Computed values

crystal; space group; functional; result
Ba3La4O9; R3; HSE06; "electronic part of the relative permittivity (εel) 3.71; refractive index n 1.92; refractive index anisotropy (Δn) 0.008; sub-bandgap reflectance 0.100; electronic part of the polarisability (αel) 35.8 Å³ per formula unit"
Al10Ba3GeO20; C2/m; r2SCAN; "electronic part of the relative permittivity (εel) 3.01; ionic dielectric constant 6.83; refractive index n 1.74; refractive index anisotropy (Δn) 0.029; sub-bandgap reflectance 0.072; electronic part of the polarisability (αel) 40.0 Å³ per formula unit"
MoGdO4Cl; C2/m; r2SCAN and HSE06; "electronic part of the relative permittivity (εel) 3.38; ionic dielectric constant 5.79; refractive index n 1.84; refractive index anisotropy (Δn) 0.103; sub-bandgap reflectance 0.087; electronic part of the polarisability (αel) 13.2 Å³ per formula unit"
K2PaF7 (potassium heptafluoroprotactinate(V)); C2/c; r2SCAN; "electronic part of the relative permittivity (εel) 2.37; ionic dielectric constant 8.91; refractive index n 1.54; refractive index anisotropy (Δn) 0.029; sub-bandgap reflectance 0.045; electronic part of the polarisability (αel) 11.4 Å³ per formula unit"